According to DFT-r2SCAN, MgCdHg₂S₄ (Pm) has a lowest optical phonon at the zone centre (negative if imaginary) of 23.03 cm⁻¹. At the PET-OMat-S (machine-learned potential) level, NiRhF6 (R-3) (+2.4% biaxial strain in the (0001) plane) (remark: without LO-TO splitting) shows a top optical phonon of 589 cm⁻¹. According to DFT-r2SCAN, Mg₃BN₃ (P4/mmm) ((001) in-plane biaxial strain of +1%) has a calculated smallest direct gap of 0.757 eV. At the DFT-PBEsol level, Ni₄Ag (R3̄m) shows a bulk modulus of 194 GPa.